Computed values

Sc3IrRhPb (space group I4/mmm, #139), I4/mmm ordering, 100% unlike pairs / r²SCAN / density of states within about 0.4 eV of the Fermi level: 0.517 states/eV per atom
Zr3NbGa2C2 (space group P-6m2, #187) / r²SCAN / density of states within about 0.4 eV of the Fermi level: 0.343 states/eV per atom / energy relative to the P3m1 order: 0.248 meV/atom
GdCu2O4 (space group I41/a, #88) / r²SCAN (remark: doubtful: the cell's symmetry or starting geometry may have kept it from a lower structure) / density of states within about 0.4 eV of the Fermi level: 0.228 states/eV per atom / spin polarisation near the Fermi level: 88.26 %
LaNi2C4 (space group I41/amd) / rMS-RPBEl / density of states within about 0.4 eV of the Fermi level: 0.353 states/eV per atom
Sc2CrPd9 (space group P4/mmm, #123) / mBEEF / density of states within about 0.4 eV of the Fermi level: 0.805 states/eV per atom / spin polarisation near the Fermi level: 23.12 % / largest spin moment on one atom: 3.451 μB
Fe7Pt2Ni5 (space group P4/mmm, #123) / TASK / density of states within about 0.4 eV of the Fermi level: 0.652 states/eV per atom / spin polarisation near the Fermi level: -57.37 % / largest spin moment on one atom: 3.153 μB
Hf4GaS8 (space group F-43m, #216) / LAK / density of states within about 0.4 eV of the Fermi level: 0.393 states/eV per atom
Sc4H11F (space group Cm, #8) / HSE / density of states within about 0.4 eV of the Fermi level: 0.024 states/eV per atom
MoNi9As2 (space group P4/mmm, #123), biaxial ε∥ = +1.2%, (110) plane / r²SCAN / density of states within about 0.4 eV of the Fermi level: 0.995 states/eV per atom / energy relative to the unstrained cell: 2.943 meV/atom / mean in-plane stress, positive in tension: 3.671 GPa
Ru2SiGe (space group P-3m1) / r2SCAN+rVV10 / density of states within about 0.4 eV of the Fermi level: 0.208 states/eV per atom
MoVSi (space group Pnma) / GGA-PBEsol / density of states within about 0.4 eV of the Fermi level: 0.652 states/eV per atom / shear modulus (Hill average): 104.0 GPa / Young's modulus (Hill average): 271.4 GPa / Poisson's ratio (Hill average): 0.304 / longitudinal speed of sound in a polycrystal: 7.182 km/s / transverse speed of sound in a polycrystal: 3.810 km/s
Y3Cu4Ge4 (space group Immm, #71) / DFT-LDA (remark: doubtful: the average over energy may be far from the value at the Fermi level itself, and can even change the other way) / density of states within about 0.4 eV of the Fermi level: 0.244 states/eV per atom
Ga2BN2Sb (space group P3m1, #156) / HSE / density of states within about 0.4 eV of the Fermi level: 0.085 states/eV per atom
CoNi3Ge2 (space group P3m1, #156) / OFR2 / density of states within about 0.4 eV of the Fermi level: 0.689 states/eV per atom
Y3Co4As4 (space group Immm, #71) / HSE / density of states within about 0.4 eV of the Fermi level: 0.303 states/eV per atom
V7Cr6 (space group R-3m), +3% biaxial strain in the (0001) plane / r²SCAN (remark: doubtful: the average over energy may be far from the value at the Fermi level itself, and can even change the other way) / density of states within about 0.4 eV of the Fermi level: 0.936 states/eV per atom
Ge5Si4C3 (space group Pm), +1.8% shear strain between [001] and [010] / vdW-DF2 / density of states within about 0.4 eV of the Fermi level: 0.065 states/eV per atom
IrSe2 (space group Pa-3) / HSE12+SOC / density of states within about 0.4 eV of the Fermi level: 0.602 states/eV per atom
Pd15AgSn4 (space group P4/mmm, #123) / DFT-LDA / density of states within about 0.4 eV of the Fermi level: 0.624 states/eV per atom
Mn2IrRh2PtAl2 (space group I-4, #82) / GGA-PBEsol / density of states within about 0.4 eV of the Fermi level: 0.389 states/eV per atom / spin polarisation near the Fermi level: 44.43 % / largest spin moment on one atom: 3.603 μB / energy relative to the P-4m2 order with 100% unlike pairs: 11.40 meV/atom
TaSn3Se8 (space group P-3m1, #164) / rev-vdW-DF2 / density of states within about 0.4 eV of the Fermi level: 0.237 states/eV per atom
V4AgAuS8 (space group Cm), at 4.5 GPa / DFT-LDA / density of states within about 0.4 eV of the Fermi level: 0.571 states/eV per atom
MgCo2AsP (space group Fmm2, #42), chemically ordered, Fmm2 / HISS / density of states within about 0.4 eV of the Fermi level: 0.128 states/eV per atom / spin polarisation near the Fermi level: 61.29 % / largest spin moment on one atom: 1.555 μB
Pd2NCl (space group P-6m2, #187) / GGA-PBEsol / density of states within about 0.4 eV of the Fermi level: 0.859 states/eV per atom